Computed values

Si₂CN₄ (Aea2), sulfur-on-nitrogen substitution (S_N), at the 8b Wyckoff position with 1 C nearest neighbours, average distance 1.21 Å | r²SCAN | distance from the S atom to its nearest neighbour, C (charge -2) 1.82 Å | displacement of the S atom from the lattice site (charge -2) 0.43 Å